Simulation summary

CaZrSiGeO7 (P1), -0.8% biaxial strain in the (001) plane
functional: HSEsol
theoretical bandgap: 6.36 eV

WTi3Se8 (P-6m2), in the unit cell of WMo3Se8
functional: HSE06+D3(BJ)
remark: doubtful: the step to a band edge, which was taken from another method's bands, may not hold here
theoretical bandgap: 0.15 eV

Hg4ZnSe2Te3 (R3m), +4.5% shear strain between [0001] and [1-100]
functional: r²SCAN
theoretical bandgap: 0.00 eV

Ga2F3 (C2/m), pressurized to 4 GPa
functional: PBEsol0
theoretical bandgap: 3.65 eV

Pb3Zn2STe4 (R3m), pressurized to 1.5 GPa
functional: PBEsol
theoretical bandgap: 0.00 eV

TiZrSe2Te2 (C2/m)
functional: HSE06+D3(BJ)
theoretical bandgap: 0.00 eV

Pt3Mn4 (R3), pressurized to 15 GPa
functional: r²SCAN
remark: not the ground state
theoretical bandgap: 0.00 eV

Hf2ZrSnO8 (P-42m)
functional: HSE06
theoretical bandgap: 5.72 eV

indium(II) sulfide (Pnnm), under +1.12% shear between [010] and [100]
functional: HSE06
theoretical bandgap: 2.11 eV
experiment: unstrained InS (orthorhombic, Pnnm): band gap = 1.9 eV

cubic pyrochlore calcium pyrotantalate, uniaxial [111] strain of -1.6%
functional: HSE06
theoretical bandgap: 3.75 eV

KAgPtF6 (P312), biaxially strained by -2% in the (0001) plane
functional: OFR2
theoretical bandgap: 2.02 eV

hexagonal tantalum diboride
functional: BLYP
theoretical bandgap: 0.00 eV
experiment: band gap = 0 eV (metallic, no gap)

Li2RhGa (F-43m), biaxially strained by -2.4% in the (001) plane
functional: PBEsol
theoretical bandgap: 0.00 eV

C4Se6 (P21/c), pressurized to 4 GPa
functional: SG4
theoretical bandgap: 0.87 eV

VWS2Se2 (P-3m1)
functional: PBEsol+DMFT
theoretical bandgap: 0.00 eV

TaCo4Au (F-43m), ISPIN = 1
functional: HSEsol
theoretical bandgap: 0.00 eV